{"formula": "lutetium nickelate", "sg": "Pnma", "case": "shear strain of +2.25% between the [010] and [100] directions", "xc": "HSE06 hybrid DFT", "net spin moment [μB/atom]": 0.20}
{"formula": "CdCoGa₂Sr", "sg": "P4/mmm", "case": "using the SrCoZnGa₂ cell parameters", "xc": "optB88-vdW+SOC", "net spin moment [μB/atom]": 0.00}